| formula | space group | case | method | remark | result | experimental value |
|---|---|---|---|---|---|---|
| Mo3Nb2Te10 | C2/m | - | r2SCAN+D4 | - | Wulff-averaged surface energy 0.33 J m-2; Wulff area fraction of the main facet family 57 %; flatness of the crystal's equilibrium form 3.36; degree of elongation of the equilibrium particle shape 1.01; Wulff crystal sphericity 0.73; formation energy E_f of 5 nm NPs -0.288 eV atom⁻¹ | - |
| Li2H4SeO6 | C2/m | - | r2SCAN+D4 | - | net spin moment 0.00 μ_B/atom | - |
| NiCuSb2 | Pnnm | - | r2SCAN | - | ΔH_f -0.10 eV atom⁻¹ | - |
| calcite-type scandium borate | - | - | a fit to the RPA's screening (on r2SCAN's bands) | - | range-separation parameter μ 1.48 Å⁻¹ | - |
| Lu2CaO4 | Pnma | - | r2SCAN+U ΔSCF, scaled to measurement | - | estimated lowest 4f→5d absorption energy of Ce³⁺ 2.87 eV | - |
| Ti13Sc3C8 | Pm-3m | - | r2SCAN | - | B_0 149 GPa | - |
| AlRuLu2 | P4/mmm | - | r2SCAN | - | shear modulus of elasticity 54 GPa; Young's modulus 136 GPa | - |
| NaCsSiAs2 | Cmme | - | r2SCAN+rVV10 | - | net spin moment 0.00 μ_B/atom | - |
| Cd2HgSeS2 | Cmc21 | - | r2SCAN+rVV10 | - | shear modulus of elasticity 14 GPa; Young's modulus 40 GPa | - |
| CoYC | P42/mmc | - | r2SCAN | - | volumetric mass density 5.80 g/cm³; formation energy ΔE_cp relative to the most competing phases -42 meV atom⁻¹; cohesive energy (E_coh) 5.86 eV atom⁻¹; density of states at the Fermi energy 0.33 per eV per atom | - |
| PtSiS | Pca21 | - | r2SCAN | - | volume 16.3 Å3/atom | - |
| W3Ba4O12 | R-3m | - | r2SCAN+rVV10 | - | ΔH_f -2.90 eV atom⁻¹ | - |
| Cu16PbSi7O24 | Pm | - | B3LYP | - | ΔH_f -1.58 eV atom⁻¹ | - |
| NdCuGe | P63/mmc | - | r2SCAN | - | volume 20.9 Å3/atom | - |
| Ba4Y2Cu5FeO14 | Cmmm | - | r2SCAN | - | ΔH_f -2.15 eV atom⁻¹ | - |
| PbCa3S4 | Cmmm | - | the Wannier-Mott model (on r2SCAN's masses and permittivity) | by the Wannier-Mott model | calculated E_b of the optical-gap exciton 0.11 eV | - |
| strontium fluoride | Pnma | - | r2SCAN | - | shear modulus of elasticity 30 GPa; Young's modulus 78 GPa | SrF2 (Fm-3m): shear modulus 35 GPa, Young's modulus 88 GPa (298 K) |
| VNiCuO4(010) slab | Cmcm | slab: large | the study of adsorption in HSE06 (starting from r2SCAN+rVV10's structures) | - | CO adsorption energy (HSE06) -0.54 eV | - |
| SiS2 | I-42d | (101) surface | r2SCAN | may be polar | surface energy per unit area 0.27 J m-2 | - |
| BeGa2SiN4 | I-42m | - | r2SCAN | - | ΔH_f -0.97 eV atom⁻¹ | - |
| In2W3Ti2K | P4/nmm | - | a learned potential, on slabs that it relaxed and DFT didn't | - | ⟨γ⟩_Wulff (MLIP-relaxed slabs, not DFT-relaxed) 0.37 J m-2; fractional contribution of the dominant facet family to the Wulff surface area, using MLFF-relaxed rather than DFT-relaxed slabs 83 %; Wulff shape flatness (MLIP-relaxed slabs, no DFT relaxation) 9.57; Wulff shape elongation (MLIP-relaxed slabs, no DFT relaxation) 1; sphericity Ψ of the Wulff construction from slabs optimized with a machine-learned interatomic potential and not with DFT 0.45 | - |
| Cu5Si | C2/m | - | r2SCAN | - | volumetric mass density 8.27 g/cm³; formation energy ΔE_cp relative to the most competing phases 39 meV atom⁻¹; cohesive energy (E_coh) 4.05 eV atom⁻¹ | Cu5Si (cubic, P4332): density 7.9 g/cm³ |
| Tc2Ti2Sc | R-3m | - | r2SCAN | - | maximum local moment m_max 0.48 Bohr magnetons; magnetisation μ_0M 0.00 T; magnitude of the spin polarization at the Fermi level 0.00 %; energy by which FM order is favored over the best competing order -6 meV per magnetic atom | - |
| CO2Te2F12 | C2/m | - | DD-r2SCANH with spin-orbit coupling | - | DD-r2SCANH minimum direct gap minus fundamental gap 0.19 eV | - |